Formula  Space group  Case  Method  Calculated band gap Eg [eV]
Pd6AuIn8(10-11)  No. 148  film thickness 12.5 Å  BEEF-vdW  0.00